{"compound": "SnZr2Hf2S10", "space_group": "C2/m", "system": "nanosheet, 1 layer", "method": "DFT (LDA)", "EA [eV]": 5.71}